{"compound": "sodium calcium iridium hydride (NaCaIrH6)", "space_group": "No. 129", "system": "biaxial ε_∥ = -0.8%, (001) plane", "method": "DD-RSH-CAM", "calculated lowest direct bandgap [eV]": 6.229}
{"compound": "lead cadmium tin sulfide (Pb2CdSn2S5)", "space_group": "No. 160", "method": "r²SCAN", "calculated lowest direct bandgap [eV]": 0.429}